Calculated properties

crystal & space group & case & functional & remark & surface energy σ [J m⁻²] \\
\hline
Pd8Au2Te & #12 & (110) facet, 7.8 Å thin film & r²SCAN+SOC & doubtful: it includes the strain energy of another functional's geometry & 1.47 \\
RbBr2Cl & #8 & (010) facet, 5.1 Å thin film & DFT-r2SCAN & doubtful: it includes the strain energy of another functional's geometry & 0.09 \\
hexagonal Ti3Sn & - & (10-11) facet, 10.3 Å thin film & DFT-r2SCAN & - & 1.98 \\
Ta4C2SbAs & #187 & (11-20) facet, 5.0 Å thin film & DFT-HSE06 & doubtful: it includes the strain energy of another functional's geometry & 2.19 \\
Fe10Si & C2/m & (100) surface, 5.0 Å film & DFT-HSE06 & doubtful: it includes the strain energy of another functional's geometry & 2.08 \\
SrMg2Ag & #63 & (001) facet, 12.6 Å thin film & DFT-r2SCAN & - & 0.79 \\
Pb3S2Se & #11 & (100) facet, 14.6 Å thin film & LAK & doubtful: it includes the strain energy of another functional's geometry & 0.35 \\
Ga3AlAs3Sb & #160 & (11-20) facet, 10.2 Å thin film & mBEEF & doubtful: it includes the strain energy of another functional's geometry & 0.63 \\
TaRuGe & P-6m2 & (11-20) surface, 4.3 Å film & DFT-PBEsol & - & 2.26 \\
MgPdGa & #107 & (100) facet, 6.5 Å thin film & WC & doubtful: it includes the strain energy of another functional's geometry & 1.44 \\
HfWS4 & #4 & (001) facet, 11.7 Å thin film & PET-OMat-S+D3(BJ) (machine-learned potential) & - & 1.10 \\
InGaTe3 & P21/c & (001) surface, 11.0 Å film & DFT-r2SCAN & - & 0.29 \\
CoPd & P-3m1 & (10-10) surface, 4.6 Å film & DFT-PBEsol & doubtful: the cells may differ in a second way, such as a distortion that only some of them made, so their differences needn't come from the stated change & 2.09 \\
TaIr2 & #141 & (001) facet, 12.0 Å thin film & r²SCAN+SOC & doubtful: it includes the strain energy of another functional's geometry & 3.27 \\
TiNi3Zn2 & P4/mmm & (110) surface, 7.7 Å film & DFT-PBEsol & - & 1.92 \\
Mg2IrSi2 & #127 & (100) facet, 12.4 Å thin film & MS1 & doubtful: it includes the strain energy of another functional's geometry & 1.72 \\
Zn2PAt & I-42d & (110) surface, 6.3 Å film & DFT-HSE06 & - & 0.36 \\
Fe5Pt4Pd & #123 & (110) facet, 5.7 Å thin film & DFT-HSE06 & doubtful: it includes the strain energy of another functional's geometry & 1.96 \\
IrF4 & #43 & (100) facet, 7.0 Å thin film & DFT-HSE06 & doubtful: it includes the strain energy of another functional's geometry & 0.68 \\
Ta3W2Mo & #10 & (100) facet, 8.4 Å thin film & MACE-MPA-0 (machine-learned potential) & - & 3.49 \\
LaYCrN4 & P21/m & (100) surface, 10.5 Å film & DFT-PBEsol & - & 1.25 \\
Ag2Cu3 & P4/nmm & (001) surface, 16.4 Å film & PET-OMAD-S (machine-learned potential) & - & 1.17 \\
Nb3Ge2 & #127 & (100) facet, 6.8 Å thin film & optB88-vdW & doubtful: it includes the strain energy of another functional's geometry & 2.14 \\
Sc4Ru3Ga & R-3m & (10-10) surface, 3.9 Å film & DFT-PBEsol & - & 1.84 \\